Calculated properties

DD-r2SCANH with spin-orbit coupling gives LuOF (space group F-43m) a minimum direct energy gap less the fundamental gap with the dielectric-dependent hybrid DD-r²SCANH of 0.24 eV. r2SCAN gives Ti2Tl2O7 (space group C2/m) an enthalpy of formation of -2.12 eV atom⁻¹. HSE06 with spin-orbit coupling where it matters, at 300 K gives ordered Mg0.25Cd0.25Zn0.5Te (space group Cm) (carriers: both) a density of states effective mass for electrons mde with the HSE06 hybrid functional of 0.13 m_0 and a HSE06 hole DOS mass of 0.53 m_0. r2SCAN gives PdSi2 (space group Fm-3m) a net transport spin polarization along the majority-spin direction of 0.00 %, a min. plasma freq. over all directions of 5.98 eV, an intraband plasma frequency maximised over crystal directions of 5.98 eV, a resistivity–mean free path product of 13.0 10⁻¹⁶ Ω m², a ρλ figure of merit along the optimum axis of 13.0 10⁻¹⁶ Ω m² and a resistivity scaling figure of merit ρ0 × λ (worst axis) of 13.0 10⁻¹⁶ Ω m². r2SCAN+rVV10 predicts that TiCs2Te3 (space group Cmcm) has an elastic shear modulus of 6 GPa and an elastic modulus of 17 GPa. PBEsol predicts that Bi3SnSb6 (space group R3m) has an electrical resistivity of a square nanowire 8 nm wide at 300 K of 48.3 μΩ·cm. r2SCAN predicts that Pd3Ni2 (space group P4/nmm) has an enthalpy of formation of -0.01 eV atom⁻¹. LDA predicts that Sc2HfTi6 (space group P6/mmm) has a spin-fluctuation repulsion μs of 0.54.